Calculated properties

Calculations on Ge₃S₂Se in P3̄m1 with RPBE+SOC (remark: doubtful: it includes the strain energy of another functional's geometry) yield a formation energy of -0.09 eV per atom.

With GGA-PBE, we obtain for In2GaAlO4 in P-31m a formation energy of -1.75 eV per atom.

Calculations on ScGa₂AlS₆ in R3 with DFT-LDA yield a formation energy of -1.13 eV per atom.

With r²SCAN, we obtain for Sn₄PbS₃Te₂ in R3m a formation energy of -0.39 eV per atom.

With PBE+D3, we obtain for lithium metaphosphate in R3m a formation energy of -1.96 eV per atom. In the lab, LiPO3 (monoclinic, P2/c) shows a formation enthalpy of -1254.8 kJ/mol (298 K).

With GGA-PBEsol, we obtain for Zn₂Cd₄Se₃Te₃ in P3m1 a formation energy of -0.45 eV per atom.

With MACE-MPA-0 (machine-learned potential), we obtain for Ni₂AuBi in Fm3̄m a formation energy of 0.13 eV per atom.

Calculations on La₃Sn₇ in Cmmm with PET-MAD-S 1.6 (machine-learned potential) yield a formation energy of -0.70 eV per atom.

Calculations on AuTlS₂ in P3m1 with DFT-LDA (remark: doubtful: it includes the strain energy of another functional's geometry) yield a formation energy of -0.04 eV per atom.

With r²SCAN, we obtain for Ba₂PbSnO₆ in P4/mmm (remark: doubtful: it includes the strain energy of another functional's geometry) a formation energy of -2.21 eV per atom.

With WC, we obtain for CsCl-type MgSc (started as CsCl type) (remark: doubtful: it includes the strain energy of another functional's geometry) a formation energy of -0.03 eV per atom.

Calculations on YLuO3 in R32 with GGA-PBEsol (remark: doubtful: it includes the strain energy of another functional's geometry) yield a formation energy of -3.58 eV per atom.